DFT results

[r2SCAN] Sc3SbIn2F14 (space group Imm2): onset of strong absorption (10 per μm) = 4.564 eV, reflectance at 589 nm = 8.168 %, refractive index at 589 nm = 1.800, extinction coefficient at 589 nm = 0.000, refractive index at 193 nm = 1.567, extinction coefficient at 193 nm = 0.726
[PBEsol] tetragonal BaBi2PdO5 (space group No. 127): onset of strong absorption (10 per μm) = 1.647 eV, reflectance at 589 nm = 32.17 %, refractive index at 589 nm = 3.062, extinction coefficient at 589 nm = 1.247, refractive index at 193 nm = 1.720, extinction coefficient at 193 nm = 1.583
[HSE06] akimotoite (MgSiO3) (space group R-3), -3% biaxial strain in the (11-20) plane: onset of strong absorption (10 per μm) = 9.447 eV, reflectance at 589 nm = 6.103 %, refractive index at 589 nm = 1.656, extinction coefficient at 589 nm = 0.000, refractive index at 193 nm = 1.759, extinction coefficient at 193 nm = 0.000 [lab value: unstrained MgSiO3 (phase not stated): refractive index = 1.65 (at 589 nm)]
[r2SCAN] rhombohedral NaAlS2 (space group No. 160), with the lattice vectors of AgAlS2: onset of strong absorption (10 per μm) = 4.386 eV, reflectance at 589 nm = 16.14 %, refractive index at 589 nm = 2.343, extinction coefficient at 589 nm = 0.000, refractive index at 193 nm = 2.899, extinction coefficient at 193 nm = 1.480
[HSE06] stannite Cu2ZnGeS4 (space group I-42m), +4.5% shear strain between [001] and [100]: onset of strong absorption (10 per μm) = 2.511 eV, reflectance at 589 nm = 24.85 %, refractive index at 589 nm = 2.974, extinction coefficient at 589 nm = 0.191, refractive index at 193 nm = 2.579, extinction coefficient at 193 nm = 1.437 [lab value: unstrained Cu2ZnGeS4 (phase not stated): refractive index = 2.65 (at 886 nm, at photon energy 1.4 eV)]
[HSE06] rhombohedral PbGe3Te4 (space group No. 160): onset of strong absorption (10 per μm) = 1.416 eV, reflectance at 589 nm = 52.74 %, refractive index at 589 nm = 5.061, extinction coefficient at 589 nm = 2.470, refractive index at 193 nm = 1.030, extinction coefficient at 193 nm = 2.135
[r2SCANh] monoclinic ZnSb2SeSCl2 (space group No. 8), with the lattice vectors of HgSb2SeSCl2: onset of strong absorption (10 per μm) = 1.606 eV, reflectance at 589 nm = 34.47 %, refractive index at 589 nm = 2.975, extinction coefficient at 589 nm = 1.535, refractive index at 193 nm = 1.283, extinction coefficient at 193 nm = 2.272
[r2SCAN+D3(BJ)] rhombohedral TiSHCl (space group No. 160): onset of strong absorption (10 per μm) = 1.702 eV, reflectance at 589 nm = 27.03 %, refractive index at 589 nm = 3.086, extinction coefficient at 589 nm = 0.469, refractive index at 193 nm = 1.557, extinction coefficient at 193 nm = 1.540
[r2SCAN+D3(BJ)] rhombohedral SiCl3 (space group No. 148), under an applied pressure of 1.5 GPa: onset of strong absorption (10 per μm) = 5.656 eV, reflectance at 589 nm = 8.689 %, refractive index at 589 nm = 1.836, extinction coefficient at 589 nm = 0.000, refractive index at 193 nm = 2.006, extinction coefficient at 193 nm = 0.448
[ωB97X] rhombohedral MnPt3O8 (space group No. 166): onset of strong absorption (10 per μm) = 8.624 eV, reflectance at 589 nm = 12.54 %, refractive index at 589 nm = 2.097, extinction coefficient at 589 nm = 0.000, refractive index at 193 nm = 2.339, extinction coefficient at 193 nm = 0.000
[TASK] InS (space group Pnnm), +2.25% shear strain between [010] and [100]: onset of strong absorption (10 per μm) = 2.843 eV, reflectance at 589 nm = 22.73 %, refractive index at 589 nm = 2.823, extinction coefficient at 589 nm = 0.000, refractive index at 193 nm = 2.085, extinction coefficient at 193 nm = 1.776
[AK13] monoclinic CoCl3 (space group No. 12): onset of strong absorption (10 per μm) = 1.961 eV, reflectance at 589 nm = 24.69 %, refractive index at 589 nm = 2.784, extinction coefficient at 589 nm = 0.684, refractive index at 193 nm = 0.090, extinction coefficient at 193 nm = 0.513
[PBEsol] tetragonal Cu4ZrS4 (space group No. 121): onset of strong absorption (10 per μm) = 2.194 eV, reflectance at 589 nm = 37.15 %, refractive index at 589 nm = 4.097, extinction coefficient at 589 nm = 0.308, refractive index at 193 nm = 2.478, extinction coefficient at 193 nm = 1.713
[r2SCAN] rhombohedral Bi6O8Se (space group No. 148), with the lattice vectors of Bi6O8S: onset of strong absorption (10 per μm) = 2.834 eV, reflectance at 589 nm = 24.11 %, refractive index at 589 nm = 2.930, extinction coefficient at 589 nm = 0.000, refractive index at 193 nm = 1.918, extinction coefficient at 193 nm = 1.519
[PBE0] tetragonal ordered ZnS0.25Se0.25Te0.5 (space group No. 121): onset of strong absorption (10 per μm) = 3.927 eV, reflectance at 589 nm = 21.15 %, refractive index at 589 nm = 2.703, extinction coefficient at 589 nm = 0.000, refractive index at 193 nm = 3.679, extinction coefficient at 193 nm = 2.489
[HSE06] orthorhombic BeCu2GeS4 (space group No. 40): onset of strong absorption (10 per μm) = 3.327 eV, reflectance at 589 nm = 21.65 %, extinction coefficient at 589 nm = 0.040, refractive index at 193 nm = 2.838, extinction coefficient at 193 nm = 1.639
[TASK] Al4GeO4 (space group Cmc21): onset of strong absorption (10 per μm) = 5.291 eV, reflectance at 589 nm = 9.323 %, refractive index at 589 nm = 1.879, extinction coefficient at 589 nm = 0.000, refractive index at 193 nm = 2.631, extinction coefficient at 193 nm = 1.276
[HSE06] cubic KNbO3, [001] axis strained by +1%, remaining dimensions unchanged: onset of strong absorption (10 per μm) = 3.690 eV, reflectance at 589 nm = 15.19 %, refractive index at 589 nm = 2.277, extinction coefficient at 589 nm = 0.000, refractive index at 193 nm = 2.143 [lab value: unstrained KNbO3 (Amm2): refractive index = 2.2 (single crystal, at 633 nm)]
[rev-vdW-DF2] W2MoS2Se2Te2 (space group P3m1), -1.5% biaxial strain in the (0001) plane: onset of strong absorption (10 per μm) = 1.642 eV, reflectance at 589 nm = 40.16 %, refractive index at 589 nm = 4.274, extinction coefficient at 589 nm = 0.869, refractive index at 193 nm = 1.707, extinction coefficient at 193 nm = 2.144
[HSE06] monoclinic ordered Sn0.75Ge0.25Te (space group No. 13): onset of strong absorption (10 per μm) = 0.906 eV, reflectance at 589 nm = 72.30 %, refractive index at 589 nm = 4.116, extinction coefficient at 589 nm = 5.768, refractive index at 193 nm = 1.337, extinction coefficient at 193 nm = 1.659
[r2SCAN] orthorhombic ordered YGa2Sc0.5Al0.5N4 (space group No. 38), [001] axis strained by -3%, remaining dimensions unchanged: onset of strong absorption (10 per μm) = 3.578 eV, reflectance at 589 nm = 20.13 %, refractive index at 589 nm = 2.628, extinction coefficient at 589 nm = 0.000, refractive index at 193 nm = 2.373, extinction coefficient at 193 nm = 1.783
[PBEsol] tetragonal ordered In0.2Al0.8As0.8Sb0.2 (space group No. 119): onset of strong absorption (10 per μm) = 2.071 eV, reflectance at 589 nm = 38.20 %, refractive index at 589 nm = 4.170, extinction coefficient at 589 nm = 0.509, refractive index at 193 nm = 1.005, extinction coefficient at 193 nm = 2.410
[r2SCAN] rhombohedral BaLa2PbO6 (space group No. 148): onset of strong absorption (10 per μm) = 3.432 eV, reflectance at 589 nm = 13.76 %, refractive index at 589 nm = 2.179, extinction coefficient at 589 nm = 0.000, refractive index at 193 nm = 2.056, extinction coefficient at 193 nm = 1.625
[PBE0-1/3] tetragonal ordered Mg0.25Cd0.5Hg0.25S (space group No. 121): onset of strong absorption (10 per μm) = 3.940 eV, reflectance at 589 nm = 14.20 %, refractive index at 589 nm = 2.209, extinction coefficient at 589 nm = 0.000, refractive index at 193 nm = 2.364, extinction coefficient at 193 nm = 0.676
[DD-r2SCANH] monoclinic SO3 (space group No. 14): onset of strong absorption (10 per μm) = 11.01 eV, reflectance at 589 nm = 4.593 %, refractive index at 589 nm = 1.546, extinction coefficient at 589 nm = 0.000, refractive index at 193 nm = 1.626, extinction coefficient at 193 nm = 0.000
[r2SCAN-L] Ag2HgSiSSe3 (space group Cm): onset of strong absorption (10 per μm) = 1.822 eV, reflectance at 589 nm = 30.37 %, refractive index at 589 nm = 3.240, extinction coefficient at 589 nm = 0.797, refractive index at 193 nm = 2.001, extinction coefficient at 193 nm = 1.549
[TASK] Al2GeS (space group I-42d), at 4 GPa: onset of strong absorption (10 per μm) = 3.162 eV, reflectance at 589 nm = 24.81 %, refractive index at 589 nm = 2.985, extinction coefficient at 589 nm = 0.000, refractive index at 193 nm = 1.980, extinction coefficient at 193 nm = 2.276
[HSE06] trigonal InSnO3 (space group No. 162), under biaxial strain of -2.4% in the (0001) plane, other dimensions fixed: onset of strong absorption (10 per μm) = 4.038 eV, reflectance at 589 nm = 10.86 %, refractive index at 589 nm = 1.983, extinction coefficient at 589 nm = 0.000, refractive index at 193 nm = 1.816, extinction coefficient at 193 nm = 0.890
[revM11] tetragonal CsGeBr3 (space group No. 123): onset of strong absorption (10 per μm) = 6.011 eV, reflectance at 589 nm = 10.21 %, refractive index at 589 nm = 1.939, extinction coefficient at 589 nm = 0.000, refractive index at 193 nm = 2.710, extinction coefficient at 193 nm = 0.528
[r2SCAN] trigonal YLuN2 (space group No. 164), under an applied pressure of 4 GPa: onset of strong absorption (10 per μm) = 1.195 eV, reflectance at 589 nm = 25.94 %, refractive index at 589 nm = 2.813, refractive index at 193 nm = 2.462, extinction coefficient at 193 nm = 1.030
[PBEsol] tetragonal ordered Ga0.8Al0.2P (space group No. 119), under an applied pressure of 1.5 GPa: onset of strong absorption (10 per μm) = 2.751 eV, reflectance at 589 nm = 33.35 %, refractive index at 589 nm = 3.734, extinction coefficient at 589 nm = 0.038, extinction coefficient at 193 nm = 2.834
[PBEsol] monoclinic ordered Hf0.5Zr0.5Mo2O8 (space group No. 5), -1% (001) biaxial strain: onset of strong absorption (10 per μm) = 3.337 eV, reflectance at 589 nm = 19.89 %, refractive index at 589 nm = 2.610, extinction coefficient at 589 nm = 0.000, refractive index at 193 nm = 2.149, extinction coefficient at 193 nm = 1.205